| Formula | Space group | Functional | Spectral position of the reflectivity minimum [nm] | R at the reflectance dip [%] |
|---|---|---|---|---|
| YAuAl | P-6m2 | r2SCAN | 420 | 30 |
| CsCu4Se3 | P4/mmm | r2SCAN | 660 | 17 |
| NiSc2N2 | I4/mmm | r2SCAN | 420 | 21 |
| Ti3InC2 MAX phase | - | r2SCAN | 520 | 47 |